DFT results

1. monoclinic ZrO2 of space group P21/c doped with Sc at a 12.5% cation-site fraction and F at a 6.25% anion-site fraction, fully relaxed Zr28Sc4O60F4 supercell, one special quasi-random structure: HSE06 one third of the trace of the static dielectric tensor at fixed strain 18.3, lowest principal low-frequency permittivity at constant strain, electronic plus ionic 15.9, second-largest principal static permittivity at constant strain 19.2, largest principal static relative permittivity ε^S 19.8
2. clean (10-10)-oriented AlN surface, O atom (in C2H5O; bonded to C, and to Al of the surface) of reacted EtOH (split into C2H5O (on Al) and H (on N)), coverage 1.08 × 10¹⁴ cm⁻²: r2SCAN ΔSCF on r2SCAN+rVV10 geometries (remark: its lab check passed, but had no case like this; other products may be lower) O 1s binding energy (referenced to the vacuum level of the adsorbate-free surface, calibrated to one measured line) 535.57 eV
3. hydroxylated monoclinic ZrO2(-111), with 4.5 bridging OH per nm², reaction [C4H10O3P]H* + HfCl4 → [C4H10O3P]HfCl3* + HCl at a full inhibitor layer of butylphosphonic acid (bound by BuPO3H2 + OH* → PC4H10O3* + H2O; 4.5 per nm²), less one molecule per cell,, 1.33 nm² cell: optB88-vdW//r2SCAN+rVV10 (remark: not checked against measurements; an unconfirmed saddle; the reference layer relaxed to a lower form) transition-state level, with the zero of energy at the separated reactants -0.11 eV, activation barrier relative to the adsorbed state 0.60 eV
4. Te(NH2)⁻ formation through loss of neutral NH2 in DEA to gaseous Te(NH2)2: B2GP-PLYP-D3(BJ)//ωB97X-D3(BJ) (remark: not checked against measurements) thermodynamic threshold (T = 0 K) 0.74 eV